Computed values

| Formula | Symmetry | Theory | Electron effective mass m* [m0] |
|---|---|---|---|
| SbTeI | R3m | r2SCAN+rVV10 | 0.37 |
| KGeP | R3m | r2SCAN+rVV10 | 0.33 |
| Mg4O3(CN2) | R-3m | DFT-r2SCAN | 1.55 |
| hexagonal GeSe | - | r2SCAN+D4 | 0.32 |
| SrMg2Sb2 | P-3m1 | DFT-r2SCAN | 0.33 |
| Bi2InSe4I | R3m | DFT-r2SCAN | 0.42 |
| half-Heusler ScAuSn | F-43m | r2SCAN+rVV10 | 0.53 |
| Ba9HfSn8O27 | R-3 | DFT-r2SCAN | 0.25 |